Q: What does r2SCAN+U and HSE06 give for Ni3Ti3Te2O16 (Cm)?
A: The ωLO,max is 788 cm^-1.

Q: What does r²SCAN give for orthorhombic CaTi3O7 (Pnma, #62)?
A: The ωLO,max is 1041 cm^-1.

Task: estimate the r²SCAN result for roquesite (copper indium sulfide).
Answer: ωLO,max 339 cm^-1

Q: What does r²SCAN give for orthorhombic ordered Zr0.5Ti0.5O2 (P2_12_12, #18)?
A: The ωLO,max is 806 cm^-1.

Task: estimate the r²SCAN result for trigonal Li14P2O3N6 (P-3, #147).
Answer: ωLO,max 1063 cm^-1

Q: What does r2SCAN+U and HSE06 give for LiFeSe4O10 (Pnc2)?
A: The ωLO,max is 911 cm^-1.

Task: estimate the r2SCAN+U and HSE06 result for cubic perovskite RbUO3.
Answer: ωLO,max 705 cm^-1

Task: estimate the r2SCAN and r2SCAN+rVV10 result for Ba3S4I2 (C2/c).
Answer: ωLO,max 215 cm^-1

Task: estimate the r²SCAN result for tetragonal Li8N2Te (I4_1md, #109).
Answer: ωLO,max 638 cm^-1

Task: estimate the r²SCAN result for tetragonal Zr2TiPt4Sb4 (I-42m, #121).
Answer: ωLO,max 262 cm^-1

Q: What does r²SCAN give for scheelite-type rubidium perrhenate?
A: The ωLO,max is 970 cm^-1.

Q: What does r2SCAN+U and HSE06 give for monoclinic MgNiP4O12 (C2/c, #15)?
A: The ωLO,max is 1378 cm^-1.

Q: What does r2SCAN and r2SCAN+rVV10 give for Rb2Te2 (Pbam)?
A: The ωLO,max is 118 cm^-1.

Task: estimate the r2SCAN and r2SCAN+rVV10 result for orthorhombic As2SO6 (P2_12_12, #18).
Answer: ωLO,max 1303 cm^-1

Q: What does r²SCAN give for orthorhombic sodium tetrachlorozincate (Pnma, #62)?
A: The ωLO,max is 329 cm^-1.

Q: What does r²SCAN give for ZnAs (Pbca)?
A: The ωLO,max is 244 cm^-1.